| Formula | Symmetry | Case | Method | Remark | Result |
|---|---|---|---|---|---|
| Ba3LaZn4 | P4/mmm | - | DFT-HSE06 | - | near-Fermi-level density of states (DOS, window half-width ≈ 0.2 eV) 0.562 states/eV per atom |
| MoRhCu4 | F-43m | - | DFT-HSE06 | - | theoretical bandgap 0.0 eV |
| ordered W0.5Mo0.5O2 | Amm2 | - | TM | doubtful | electron band mass 0.62 mₑ |
| Zn2InPN4 | I-4 | - | MACE-MPA-0 (machine-learned potential) | - | Voigt–Reuss–Hill shear modulus 74.04 GPa; aggregate Young's modulus Y (VRH) 189.6 GPa; elastic stiffness c11 214.0 GPa; elastic stiffness c12 108.3 GPa; elastic stiffness c13 113.9 GPa; elastic stiffness c33 194.1 GPa |
| GeH3BCl5PSi | P2_1/m | pressurized to 1 GPa | DFT (LDA) | - | electron band mass 1.44 mₑ |
| ordered InAs0.25Sb0.75 | I-42m | - | PET-OMat-S (machine-learned potential) | - | Voigt–Reuss–Hill shear modulus 18.81 GPa; aggregate Young's modulus Y (VRH) 48.40 GPa; elastic stiffness c11 53.76 GPa; elastic stiffness c12 30.20 GPa; elastic stiffness c13 29.96 GPa; elastic stiffness c33 52.36 GPa |
| Pb2Ge3Se5 | R-3m | - | DFT-r2SCAN | - | mean atomic volume 25 Å³ per atom |
| PbHg4S3Se2 | I4mm | - | DFT (LDA) | - | near-Fermi-level density of states (DOS, window half-width ≈ 0.2 eV) 0.405 states/eV per atom |
| W2Co3Ag3 | Amm2 | shear strain of +1.5% between the [100] and [001] directions | DFT-PBEsol | - | near-Fermi-level density of states (DOS, window half-width ≈ 0.2 eV) 1.021 states/eV per atom; strain energy 0.529 meV atom⁻¹; tangential stress 0.796 GPa |
| V10Cr | C2/m | - | DFT-HSE06 | doubtful: it relaxed to a cell whose proportions differ from the given one's by over 8% | formation energy per atom 0.1 eV/atom |
| BiSO | I4/mmm | - | HLE17 | - | electron band mass 0.40 mₑ |
| SrPtPb | P213 | +3% biaxial strain in the (001) plane, other dimensions held | DFT-PBEsol | - | near-Fermi-level density of states (DOS, window half-width ≈ 0.4 eV) 0.521 states/eV per atom; strain energy 16.30 meV atom⁻¹; mean biaxial stress (tension positive) 2.800 GPa |
| Hf4TaSe5Te5 | P3m1 | - | r2SCAN+rVV10 | - | unit-cell edge length a 3.808 Å; c lattice constant 32.68 Å; mass per unit volume 7.801 g cm⁻³; mean distance to the closest neighbouring atom 2.723 Å |
| Ba4Hf3O10 | I4/mmm | - | PET-OMAD-S (machine-learned potential) | - | mean atomic volume 15 Å³ per atom |
| MoPt | Pmma | +1% strain applied along the [100] axis | PET-MAD-S 1.6 (machine-learned potential) | - | strain energy 2.069 meV atom⁻¹; stress along the uniaxial loading direction (positive for tension) 4.373 GPa |
| Au2CuSn | Fm-3m | - | rev-vdW-DF2 | - | mean atomic volume 18 Å³ per atom |